Simulation summary

RbNaPtF6 [P312, no. 149], neutral vacant F site, 27-atom supercell
functional: MS-B86bl
net spin magnetic moment per cell: 1 Bohr magnetons
maximum spin magnetic moment on a single atom: 0.605 Bohr magnetons

orthorhombic ZnSiN2 [Pna21, no. 33], Sb substituting for Zn, 1 of 8 replaced
functional: r2SCAN+D4
net spin magnetic moment per cell: 1 Bohr magnetons
maximum spin magnetic moment on a single atom: 0.185 Bohr magnetons

NaBaHfNbO6 [F-43m, no. 216], W substituting for Nb, 1 of 4 replaced
functional: mBJ
remark: doubtful
net spin magnetic moment per cell: 0.324 Bohr magnetons
maximum spin magnetic moment on a single atom: 0.083 Bohr magnetons

La2YAlO6 [R-3, no. 148], Ca substituting for Y, 1 of 4 replaced
functional: r²SCAN
remark: doubtful
net spin magnetic moment per cell: 0.374 Bohr magnetons
maximum spin magnetic moment on a single atom: 0.020 Bohr magnetons

In3GaTeSe3 [R3m, no. 160], Si substituting for Ga, 1 of 4 replaced
functional: rVV10
remark: doubtful
net spin magnetic moment per cell: 0.327 Bohr magnetons
maximum spin magnetic moment on a single atom: 0.032 Bohr magnetons

MoO3-II, Cd substituting for Mo, 1 of 8 replaced
functional: rVV10
net spin magnetic moment per cell: 4 Bohr magnetons
maximum spin magnetic moment on a single atom: 1.430 Bohr magnetons

BaP2O4H4 [Ccce, no. 68], neutral interstitial Cu, 44-atom supercell
functional: r2SCAN+rVV10
net spin magnetic moment per cell: 1 Bohr magnetons
maximum spin magnetic moment on a single atom: 0.064 Bohr magnetons

grossite CaAl4O7, C substituting for O (site 1 of 4), 1 of 28 replaced
functional: r2SCAN+D3(BJ)
net spin magnetic moment per cell: 2 Bohr magnetons
maximum spin magnetic moment on a single atom: 1.038 Bohr magnetons

SbSBr [C2/m], neutral Sb-on-S antisite, 36-atom cell
functional: rVV10
net spin magnetic moment per cell: 1 Bohr magnetons
maximum spin magnetic moment on a single atom: 0.206 Bohr magnetons

Na2In2SiS6 [Cc, no. 9], Sb substituting for S (site 1 of 6), 1 of 24 replaced
functional: DFT-LDA
net spin magnetic moment per cell: 1 Bohr magnetons
maximum spin magnetic moment on a single atom: 0.866 Bohr magnetons

UCaO4 [R-3m], neutral Ca vacancy, 24-atom cell
functional: r²SCAN
net spin magnetic moment per cell: 1.999 Bohr magnetons
maximum spin magnetic moment on a single atom: 0.253 Bohr magnetons

LiLuC2O6 [R-3, no. 148], Hg substituting for Li, 1 of 4 replaced
functional: r²SCAN
net spin magnetic moment per cell: 1 Bohr magnetons
maximum spin magnetic moment on a single atom: 0.351 Bohr magnetons

B1 MgSe, Ti substituting for Mg, 1 of 16 replaced
functional: GGA-PBEsol
remark: doubtful: the moment doesn't fit the electron count, so bands are partly filled on this k-mesh
net spin magnetic moment per cell: 1.861 Bohr magnetons
maximum spin magnetic moment on a single atom: 1.372 Bohr magnetons

ZrGeO4 [C2/c], Fe substituting for Zr, 1 in 4
functional: GGA-PBEsol
remark: doubtful: it relaxed to a cell whose proportions differ from the given one's by over 8%
net spin magnetic moment per cell: 4 Bohr magnetons
maximum spin magnetic moment on a single atom: 3.302 Bohr magnetons

diamond cubic Si, substitutional Mo, 1 of 54 replaced
functional: GGA-PBEsol
net spin magnetic moment per cell: 2 Bohr magnetons
maximum spin magnetic moment on a single atom: 1.062 Bohr magnetons

Ag2HgI4 [I-4, no. 82], neutral vacant I site, 35-atom supercell
functional: DFT-LDA
remark: doubtful
net spin magnetic moment per cell: 0.000 Bohr magnetons
maximum spin magnetic moment on a single atom: 0.000 Bohr magnetons

Ca2Al2O5 [Ima2], Se substituting for Al (4-fold site), 1 in 8
functional: GGA-PBEsol
net spin magnetic moment per cell: 1 Bohr magnetons
maximum spin magnetic moment on a single atom: 0.218 Bohr magnetons

TiMn2S6, neutral Mn vacancy in a sheet, 27-atom cell
functional: HISS
net spin magnetic moment per cell: 15 Bohr magnetons
maximum spin magnetic moment on a single atom: 3.734 Bohr magnetons

SrTiSi2O7 [Cmcm, no. 63], In substituting for Ti, 1 of 4 replaced
functional: GGA-PBEsol
net spin magnetic moment per cell: 1 Bohr magnetons
maximum spin magnetic moment on a single atom: 0.820 Bohr magnetons

scheelite-type ScVO4 [I41/a], neutral V vacancy, 24-atom cell
functional: optB88-vdW
net spin magnetic moment per cell: 5 Bohr magnetons
maximum spin magnetic moment on a single atom: 0.969 Bohr magnetons

LaBiO2Te [I4mm, no. 107], Pb substituting for Bi, 1 of 5 replaced
functional: B3PW91
remark: doubtful
net spin magnetic moment per cell: 0.000 Bohr magnetons
maximum spin magnetic moment on a single atom: 0.000 Bohr magnetons

α-Ga2O3 [R-3c], Hg substituting for Ga, 1 in 16
functional: r2SCAN+rVV10
net spin magnetic moment per cell: 1 Bohr magnetons
maximum spin magnetic moment on a single atom: 0.190 Bohr magnetons

FrCu3S2 [P-3m1], Mg substituting for Cu, 1 in 18
functional: r²SCAN
remark: doubtful: the moment doesn't fit the electron count, so bands are partly filled on this k-mesh
net spin magnetic moment per cell: 0.823 Bohr magnetons
maximum spin magnetic moment on a single atom: 0.063 Bohr magnetons

Ga3NPAs [P3m1, no. 156], S substituting for As (site 1 of 2), 1 of 8 replaced
functional: HSE
remark: doubtful
net spin magnetic moment per cell: 0.000 Bohr magnetons
maximum spin magnetic moment on a single atom: 0.000 Bohr magnetons